First-principles data

## bare tetragonal SrTiO3(001), SrO-ended, ordered monolayer of the phosphonic acid C18H39O3P (R-PO(OH)2 → RPO3H* + H*, R = octadecyl, H* on a surface anion), 2.2 molecules per nm², 2 per cell
optB88-vdW on rev-vdW-DF2 geometries results
remark: not checked against measurements; protons moved, so the layer isn't quite the equation's product; includes a rearrangement of the surface
reaction energy per molecule relative to the uncoated surface and gas-phase molecules (negative = favorable): -5.39 eV

## clean rutile TiO2(110) slab, ordered monolayer of the sulfonic acid C4H10O3S (R-SO3H → RSO3* + H*, R = butyl, H* on a surface anion), coverage 2.61 molecules nm⁻², 1 per surface cell
optB88-vdW on rev-vdW-DF2 geometries results
remark: not checked against measurements; sensitive to the slab's thickness
reaction energy per molecule relative to the uncoated surface and gas-phase molecules (negative = favorable): -2.76 eV

## bare hexagonal La2O3(0001), ordered monolayer of the alcohol C10H5F17O (R-OH → RO* + H*, R = 1H,1H,2H,2H-perfluorodecyl, H* on a surface anion), 2.49 molecules per nm², 1 per cell
optB88-vdW on rev-vdW-DF2 geometries results
remark: not checked against measurements; includes a rearrangement of the surface
reaction energy per molecule relative to the uncoated surface and gas-phase molecules (negative = favorable): -2.06 eV

## hydroxylated wurtzite ZnO(0001), with 5.6 bridging OH per nm², ordered monolayer of the aminosilane C16H37NSi (O-H* + R-SiMe2(NMe2) → O-SiMe2R* + HNMe2, R = dodecyl), 2.22 molecules per nm², 2 per cell
BEEF-vdW on rev-vdW-DF2 geometries results
remark: not checked against measurements; the polar slab has an unscreened field
reaction energy per molecule relative to the uncoated surface and gas-phase molecules (negative = favorable): -1.47 eV

## clean niobium (110) surface, ordered monolayer of the phosphonic acid C18H39O3P (R-PO(OH)2 → RPO3H* + ½ H2, R = octadecyl), coverage 3.72 molecules nm⁻², 2 per surface cell
BEEF-vdW on rev-vdW-DF2 geometries results
remark: not checked against measurements
reaction energy per molecule relative to the uncoated surface and gas-phase molecules (negative = favorable): -3.90 eV
surface work function prior to functionalisation: 4.68 eV

## clean platinum (111) surface, ordered monolayer of the alcohol C8H18O (R-OH → RO* + ½ H2, R = octyl), coverage 4.28 molecules nm⁻², 2 per surface cell
BEEF-vdW on rev-vdW-DF2 geometries results
remark: not checked against measurements
reaction energy per molecule relative to the uncoated surface and gas-phase molecules (negative = favorable): 0.22 eV
surface work function prior to functionalisation: 5.92 eV

## clean iridium (111) surface, ordered monolayer of the carboxylic acid C12H24O2 (R-COOH → RCOO* + ½ H2, R = undecyl), coverage 4.49 molecules nm⁻², 2 per surface cell
optB88-vdW on rev-vdW-DF2 geometries results
remark: not checked against measurements; a thicker slab probably binds a little more strongly
reaction energy per molecule relative to the uncoated surface and gas-phase molecules (negative = favorable): -2.11 eV

## bare Cu(100), ordered monolayer of the alkyne C8H6 (R-C≡CH → RCC* + ½ H2, R = phenyl), 4.51 molecules per nm², 2 per cell
optB88-vdW on rev-vdW-DF2 geometries results
remark: not checked against measurements
reaction energy per molecule relative to the uncoated surface and gas-phase molecules (negative = favorable): -1.45 eV

## clean silver (111) surface, ordered monolayer of the phosphonic acid C11H25O4P (R-PO(OH)2 → RPO3H* + ½ H2, R = 11-hydroxyundecyl), coverage 3.97 molecules nm⁻², 2 per surface cell
rev-vdW-DF2 results
remark: not checked against measurements
reaction energy per molecule relative to the uncoated surface and gas-phase molecules (negative = favorable): -2.03 eV
reaction energy per unit area relative to the uncoated surface and gas-phase molecules (negative = favorable): -8.1 eV/nm²
surface work function prior to functionalisation: 4.80 eV

## bare monoclinic HfO2(001), ordered monolayer of the thiol C11H25NS (R-SH → RS* + H*, R = 11-aminoundecyl, H* on a surface anion), 3.79 molecules per nm², 1 per cell
optB88-vdW on rev-vdW-DF2 geometries results
remark: not checked against measurements; the surface may rebuild to a lower form
reaction energy per molecule relative to the uncoated surface and gas-phase molecules (negative = favorable): -2.91 eV